DFT results

[PET-OMAD-S (machine-learned potential)] CdSn₂SSe₂ (P3m1, No. 156): formation enthalpy = -0.5 eV per atom
[PBE] ordered CuS₀.₂₅Se₀.₂₅Te₀.₅ (P3m1, No. 156): formation enthalpy = -0.1 eV per atom
[r2SCAN] CdS (P6₃/mmc, No. 194): formation enthalpy = -0.7 eV per atom [measured: CdS (P63mc): formation enthalpy -159.1 kJ/mol (298 K)]
[MACE-MPA-0 (machine-learned potential)] Al₄BiAs₂Sb (R3m, No. 160): formation enthalpy = -0.2 eV per atom
[LAK] ordered W₀.₇₅Mo₀.₂₅O₃ (I4mm, No. 107) (remark: doubtful: it includes the strain energy of another functional's geometry): formation enthalpy = -2.3 eV per atom
[PBE+D3(BJ)] In₄Ga₂PAs₅ (C2, No. 5): formation enthalpy = -0.2 eV per atom
[r2SCAN] Sr₂MgReO₆ (Fm3̄m, No. 225): formation enthalpy = -2.7 eV per atom
[PBE] HfTaZrN₃ (P3m1, No. 156): formation enthalpy = -1.5 eV per atom